Calculated properties

[DFT (PBE)] rock-salt KCl [Fm-3m], (110) surface, 6.8 Å film: mean distance to the nearest neighbour = 3.126 Å, distance between the film's outermost nuclei = 4.412 Å, shortest distance between two atoms = 3.103 Å